Simulation summary

Compound, Case, Theory, Remark, Total dipole moment [D]
gaseous RuHCl3, name: trichlorohydridoruthenium, ωB97M-V without VV10//ωB97X-D3(BJ), a ground state's spin is unsure, 0.06